Calculated properties

Crystal  Case  Functional  Remark  Result
amorphous Al$_{2}$O$_{3}$ surface with 7.2 OH groups per nm² after bis(tert-butylimido)bis(dimethylamido)molybdenum reacts with O-H* to form O-Mo(NtBu)2(NMe2)* and release dimethylamine  reaction Mo(NtBu)2(NMe2)* + H2 → MoH(NtBu)(NHtBu)(NMe2)*, lateral cell area 2.22 nm², under 10 Pa of gas  transition-state theory on r2SCAN+rVV10  not checked against measurements; one patch of a glass that a learned potential made; the precursor's own reaction is doubtful; the slab has a lower form; with estimated vibrations  log10 of the prefactor of the reaction from the adsorbed state in s⁻¹ (250 °C) 10.5; log10 of the rate constant of the reaction from the adsorbed state in s⁻¹ (250 °C) -4.4
amorphous MoO3 with 4.1 OH per nm² (a model of molybdenum's native oxide)  reaction O-H* + MoOCl4 → O-MoCl4(OH)*, 1.46 nm² cell, gas at 10 Pa  transition-state theory on r2SCAN+rVV10  this method missed its lab check on sticking probabilities; an upper limit; from a constrained structure, not a true saddle; one patch of a glass that a learned potential made; with estimated vibrations  log10 of the prefactor of the reaction from the adsorbed state in s⁻¹ (250 °C) 12.5; log10 of the rate constant of the reaction from the adsorbed state in s⁻¹ (250 °C) 0.8
amorphous Ta$_{2}$O$_{5}$ with 4.7 OH/nm²  reaction Ru(EtCp)(dmpd) → Ru(EtCp)* + dmpd* (Ru(EtCp)(dmpd) = (2,4-dimethylpentadienyl)(ethylcyclopentadienyl)ruthenium), lateral cell area 1.27 nm², under 10 Pa of gas  transition-state theory on r2SCAN+rVV10  this method missed its lab check on sticking probabilities; a lower path may exist; one patch of a glass that a learned potential made; the slab has a lower form; with estimated vibrations  log10 of the prefactor of the reaction from the adsorbed state in s⁻¹ (250 °C) 14.0; log10 of the rate constant of the reaction from the adsorbed state in s⁻¹ (250 °C) -13.4
amorphous SiO$_{2}$ with 4.1 OH/nm²  reaction O-H* + Hf(NMe2)4 → O-Hf(NMe2)3* + HNMe2 (Hf(NMe2)4 = tetrakis(dimethylamido)hafnium) at a full inhibitor layer of acetic acid (bound by AcOH + OH* → C2H3O2* + H2O; 3.4 per nm²), lateral cell area 1.45 nm², under 10 Pa of gas  transition-state theory on r2SCAN+rVV10  not checked against measurements; from a constrained structure, not a true saddle; one patch of a glass that a learned potential made; the slab has a lower form; with estimated vibrations  log10 of the prefactor of the reaction from the adsorbed state in s⁻¹ (250 °C) 13.1; log10 of the rate constant of the reaction from the adsorbed state in s⁻¹ (250 °C) 2.4
bare TiN(100) surface  reaction [C2F3O2]* + Ru(EtCp)2 → EtCp* + [C2F3O2]Ru(EtCp)* (Ru(EtCp)2 = bis(ethylcyclopentadienyl)ruthenium) at a full inhibitor layer of CF3COOH (bound by CF3COOH → C2O2F3* + ½ H2; 5.6 per nm²), lateral cell area 1.78 nm², under 10 Pa of gas  transition-state theory on r2SCAN+rVV10  not checked against measurements; from a constrained structure, not a true saddle; with estimated vibrations  log10 of the prefactor of the reaction from the adsorbed state in s⁻¹ (250 °C) 13.5; log10 of the rate constant of the reaction from the adsorbed state in s⁻¹ (250 °C) -57.2
bare Mo(110) slab  reaction GaMe3 → GaMe2* + Me* (GaMe3 = trimethylgallium) at a full inhibitor layer of butanethiol (bound by BuSH → C4H9S* + ½ H2; 5.9 per nm²), lateral cell area 1.54 nm², under 10 Pa of gas  transition-state theory on r2SCAN+rVV10  not checked against measurements; a higher saddle may lie on the way; from a constrained structure, not a true saddle; the inhibitors move aside, over an unknown barrier; the top may be a constrained point on the way into the layer; with estimated vibrations  log10 of the prefactor of the reaction from the adsorbed state in s⁻¹ (250 °C) 10.9; log10 of the rate constant of the reaction from the adsorbed state in s⁻¹ (250 °C) -10.8
bare Ru(0001) slab  reaction HfCl4 → HfCl3* + Cl* at a full inhibitor layer of acetic acid (bound by AcOH → C2H3O2* + ½ H2; 7.6 per nm²), lateral cell area 1.57 nm², under 10 Pa of gas  transition-state theory on r2SCAN+rVV10  not checked against measurements; the inhibitors move aside, over an unknown barrier; with estimated vibrations  log10 of the prefactor of the reaction from the adsorbed state in s⁻¹ (250 °C) 12.0; log10 of the rate constant of the reaction from the adsorbed state in s⁻¹ (250 °C) -4.7
amorphous Si$_{3}$N$_{4}$ surface with 4.3 NH$_{2}$ nm⁻² and 4.3 NH nm⁻²  reaction Mo(CO)6 → MoC6O6(NH2)* (in which the surface's Si-N bond parts, with what it took from the surface in brackets), lateral cell area 1.16 nm², under 10 Pa of gas  transition-state theory on r2SCAN+rVV10  this method missed its lab check on sticking probabilities; its edge-sharing tetrahedra may be unusually reactive; one patch of a glass that a learned potential made; the slab has a lower form; with estimated vibrations  log10 of the prefactor of the reaction from the adsorbed state in s⁻¹ (250 °C) 12.6; log10 of the rate constant of the reaction from the adsorbed state in s⁻¹ (250 °C) -2.2
bare Co(0001) slab  reaction HfCp(OMe)3 → Hf(C5H5)(OMe)2* + OMe* (HfCp(OMe)3 = (cyclopentadienyl)trimethoxohafnium), lateral cell area 0.84 nm², under 10 Pa of gas  transition-state theory on r2SCAN+rVV10  this method missed its lab check on sticking probabilities; crowded by its periodic images  log10 of the prefactor of the reaction from the adsorbed state in s⁻¹ (250 °C) 12.2; log10 of the rate constant of the reaction from the adsorbed state in s⁻¹ (250 °C) 9.5
bare Cu(111) slab  reaction Ru(EtCp)2 → Ru(EtCp)* + EtCp* (Ru(EtCp)2 = bis(ethylcyclopentadienyl)ruthenium) at a full inhibitor layer of pyridine (bound by pyridine → C5H4N* + ½ H2; 4.7 per nm²), lateral cell area 1.48 nm², under 10 Pa of gas  transition-state theory on r2SCAN+rVV10  not checked against measurements; a surface atom is drawn up, over an unknown barrier; from a constrained structure, not a true saddle; with estimated vibrations  log10 of the prefactor of the reaction from the adsorbed state in s⁻¹ (250 °C) 13.9; log10 of the rate constant of the reaction from the adsorbed state in s⁻¹ (250 °C) -26.6
OH-covered Cu$_{2}$O(100) (5.6 bridging OH per nm²), a model for native Cu oxide  reaction O-H* + HfCl4 → O-HfCl3* + HCl at a full inhibitor layer of aniline (bound by aniline + OH* → C6H6N* + H2O; 4.2 per nm²), lateral cell area 1.43 nm², under 10 Pa of gas  transition-state theory on r2SCAN+rVV10  not checked against measurements; with estimated vibrations  log10 of the prefactor of the reaction from the adsorbed state in s⁻¹ (250 °C) 12.5; log10 of the rate constant of the reaction from the adsorbed state in s⁻¹ (250 °C) -4.3
2×1-reconstructed Si(100) with both atoms of each dimer terminated by one H apiece  reaction Si-H* + HfCpCl3 → Si-HfCl3* + CpH (HfCpCl3 = trichloro(cyclopentadienyl)hafnium), lateral cell area 1.18 nm², under 10 Pa of gas  transition-state theory on r2SCAN+rVV10  this method missed its lab check on sticking probabilities; the saddle may be that of another motion; with estimated vibrations  log10 of the prefactor of the reaction from the adsorbed state in s⁻¹ (250 °C) 11.9; log10 of the rate constant of the reaction from the adsorbed state in s⁻¹ (250 °C) -7.8
pristine C54-TiSi$_{2}$(001)  reaction Ru(tmm)(CO)3 → Ru(CO)3* + tmm* (Ru(tmm)(CO)3 = tricarbonyl(trimethylenemethane)ruthenium) at a full inhibitor layer of butanethiol (bound by BuSH → C4H9S* + H*; 5.1 per nm²), less one molecule per cell,, lateral cell area 1.57 nm², under 10 Pa of gas  transition-state theory on r2SCAN+rVV10  not checked against measurements; from a constrained structure, not a true saddle; the slab has a lower form; with estimated vibrations  log10 of the prefactor of the reaction from the adsorbed state in s⁻¹ (250 °C) 11.4; log10 of the rate constant of the reaction from the adsorbed state in s⁻¹ (250 °C) -25.4
bare W(110) slab  reaction Hf(NMe2)4 → Hf(NMe2)3* + NMe2* (Hf(NMe2)4 = tetrakis(dimethylamido)hafnium) at a full inhibitor layer of ethanethiol (bound by EtSH → C2H5S* + ½ H2; 6.1 per nm²), less one molecule per cell,, lateral cell area 1.48 nm², under 10 Pa of gas  transition-state theory on r2SCAN+rVV10  not checked against measurements; an unconfirmed saddle; with estimated vibrations  log10 of the prefactor of the reaction from the adsorbed state in s⁻¹ (250 °C) 8.2; log10 of the rate constant of the reaction from the adsorbed state in s⁻¹ (250 °C) -11.0
bare Ir(111)  reaction aniline → C6H6N* + H* (by C-H scission), 1.02 nm² cell, gas at 10 Pa  transition-state theory on r2SCAN+rVV10  this method missed its lab check on sticking probabilities; with estimated vibrations  log10 of the prefactor of the reaction from the adsorbed state in s⁻¹ (250 °C) 14.6; log10 of the rate constant of the reaction from the adsorbed state in s⁻¹ (250 °C) 2.8
amorphous Si2N2O with 1.7 NH2, 3.4 OH and 3.4 NH per nm²  reaction O-[C3H9Si]* + MoCl5 → O-MoCl4* + [C3H9Si]Cl at a full inhibitor layer of (dimethylamino)trimethylsilane (bound by SiMe3(NMe2) + H* → SiC3H9* + C2H7N; 2.5 per nm²), less one molecule per cell,, 1.18 nm² cell, gas at 10 Pa  transition-state theory on r2SCAN+rVV10  not checked against measurements; its edge-sharing tetrahedra may be unusually reactive; one patch of a glass that a learned potential made; the slab has a lower form; with estimated vibrations  log10 of the prefactor of the reaction from the adsorbed state in s⁻¹ (400 °C) 9.3; log10 of the rate constant of the reaction from the adsorbed state in s⁻¹ (400 °C) -6.9